Calculated properties

[ωB97M-V with measured sublimation enthalpies] reaction 6 AlH3(N(CH3)3)(g) + RhF6(g) → Rh(s) + 6 AlF(g) + 6 N(CH3)3(g) + 9 H2(g) (remark: this method missed its lab check): reaction enthalpy at 298 K = -9.68 eV
[CCSD(T) with measured sublimation enthalpies] reaction of MoBr4(g) with 4/3 (CH3)3CNH2(g) to form Mo(s), 4/3 CH3C(CH2)CH3(g), 2/3 N2(g) and 4 HBr(g): reaction enthalpy at 298 K = 1.31 eV
[ωB97M-V with measured sublimation enthalpies] the reaction RuCl4(g) + 2/3 Al(CH3)3(g) → Ru(s) + 2/3 AlCl3(g) + 2 CH3Cl(g) (remark: this method missed its lab check): reaction enthalpy at 298 K = -4.44 eV
[CCSD(T) with measured sublimation enthalpies and rev-vdW-DF2's formation energy of the solid] reaction Ru(C6H6)(chd)(g) + 2 SiHCl3(g) → RuSi(s) + 2 C6H6(g) + SiCl4(g) + H2(g) + 2 HCl(g), chd: 1,3-cyclohexadiene: reaction enthalpy at 298 K = -0.66 eV
[CCSD(T) with measured sublimation enthalpies] reaction Ir(C2H4)2(acac)(g) + 7 HCOOH(g) → Ir(s) + 16 CO(g) + 29/2 H2(g), acac: acetylacetonate: reaction enthalpy at 298 K = 11.38 eV
[CCSD(T) with measured sublimation enthalpies and rev-vdW-DF2's formation energy of the solid] TaCl5(g) + 9/2 Si2H6(g) → TaSi2(s) + 5/2 SiCl2(g) + 9/2 H2(g) + 9/2 SiH4(g): reaction enthalpy at 298 K = 0.70 eV
[ωB97M-V with measured sublimation enthalpies and rev-vdW-DF2's formation energy of the solid] reaction 1/2 [NiCl2]2(g) + 3 SiH4(g) → NiSi2(s) + SiCl2(g) + 6 H2(g) (remark: this method missed its lab check): reaction enthalpy at 298 K = -2.06 eV
[ωB97M-V with measured sublimation enthalpies and rev-vdW-DF2's formation energy of the solid] reaction Pt(MeCp)(CH3)3(g) + SiH2Cl2(g) → PtSi(s) + cyclo[C(CH2)CHCHCHCH](g) + 3/2 C2H4(g) + 2 H2(g) + 2 HCl(g) (remark: this method missed its lab check): reaction enthalpy at 298 K = 1.00 eV
[ωB97M(2) with measured sublimation enthalpies and rev-vdW-DF2's formation energy of the solid] reaction Ir(EtCp)(cod)(g) + 3/2 Al(CH3)2Cl(g) → IrAl(s) + 1/2 AlCl3(g) + cyclo[C(CCH2)CHCHCHCH](g) + 4 C2H4(g) + 1/4 C2H2(g) + 5/2 CH3(g), cod: 1,5-cyclooctadiene (remark: the same calculation in ωB97M-V missed its lab check): reaction enthalpy at 298 K = 8.85 eV
[CCSD(T) with measured sublimation enthalpies and rev-vdW-DF2's formation energy of the solid] reaction 5 Al(C2H5)3(g) + 2 Ni(CH2CHCH2)2(g) → Ni2Al3(s) + 2 Al(CH2CHCH2)(C2H5)2(g) + 11 C2H4(g) + 3 C2H2(g) + 15/2 H2(g): reaction enthalpy at 298 K = 10.08 eV